{"compound": "orthorhombic RuLaC2", "space_group": "Cmcm, #63", "system": "+3% shear, axes [001] and [100]", "method": "r²SCAN", "mean nearest-neighbor separation [Å]": 1.876, "shortest bond length from Ru to its first coordination sphere [Å]": 2.118, "distance from Ru to its farthest first-shell neighbor [Å]": 2.192}
{"compound": "hexagonal Sn3Rh6SrAs", "space_group": "P-6m2, #187", "system": "+2.25% shear, axes [11-20] and [1-100]", "method": "GGA-PBEsol", "electronic DOS in a window of about ±0.4 eV centered on the Fermi energy [states/eV per atom]": 0.443, "ΔE vs. the undeformed cell [meV atom⁻¹]": 1.703, "τ_shear [GPa]": 1.397}